Computed values

| crystal | symmetry | theory | result |
|---|---|---|---|
| AlSiS3 | R-3 | r²SCAN | density 2.49 g/cm³; energy above competing phases 49 meV/atom; cohesive energy 4.34 eV/atom |
| TiMoS | P4/nmm | rev-vdW-DF2 | density 6.15 g/cm³; energy above competing phases 128 meV/atom; states at Fermi level 0.43 per eV per atom |
| Li2PtAs | F-43m | r²SCAN | density 8.62 g/cm³; energy above competing phases 55 meV/atom; cohesive energy 3.63 eV/atom; states at Fermi level 0.33 per eV per atom |
| IrBe | Pm-3m | r²SCAN | density 15.48 g/cm³; cohesive energy 6.04 eV/atom; states at Fermi level 0.566 per eV per atom |